Calculated properties

compound  symmetry  functional  formation energy [eV/atom]
Cl7 Co1 Fe1 Ho1  P-1  r2SCAN+U+rVV10  -1.73